crystal; space group; method; bulk modulus B [GPa]
BaCoSe2O8; C2/m; PET-OMat-S (machine-learned potential); 43